Simulation summary

| crystal | space group | method | result |
|---|---|---|---|
| FeZn<sub>7</sub> | #225 | r²SCAN | magnetic moment on the iron atom 2.73 Bohr magnetons |
| YbIrF<sub>6</sub> | #225 | r²SCAN | magnetic moment on the ytterbium atom 0.81 Bohr magnetons; magnetic moment on the iridium atom 0.10 Bohr magnetons |